DFT results

| Crystal | Case | Method | Remark | Aluminum 2p3/2 ionisation energy referred to the adsorbate-free surface's vacuum level after calibration against a single measured line [eV] |
|---|---|---|---|---|
| pristine α-Al<sub>2</sub>O<sub>3</sub>(0001) | surface Al atom (bonded to 3 O, and to F of the adsorbate; 0.2 Å above the adsorbate-free surface's top heavy atom) beside intact adsorbed hexafluorobutadiene, θ = 0.73 nm⁻² | PBEsol ΔSCF on r2SCAN+rVV10 geometries | its lab check passed, but had no case like this; its calibration, in a metal, may not carry over | 78.88 |